At the transition-state theory on rev-vdW-DF2//r2SCAN+rVV10 (no better than guessing on published processes) level, the initial uptake of isopropoxodimethylaluminium with no inhibitor on bare (100) face of TiN vs. amorphous SiO2 with 4.1 OH per nm² (precursor supplied at 10 Pa) (remark: this method missed its lab check on sticking probabilities; first steps on ideal surfaces, not a film's selectivity; one patch of a glass that a learned potential made; the limits are for a further step that takes 1 s or no time; the reference surface relaxed to a lower form; the slab has a lower form; this approach missed its lab check on selectivity; uptake on SiO2 may be too high; uptake on TiN(100) may be too high) shows a lower limit of log10 of the uptake rate on TiN(100) over that on SiO2 (350 °C) of -3.1 and a upper limit of log10 of the uptake rate on TiN(100) over that on SiO2 (350 °C) of 0.0.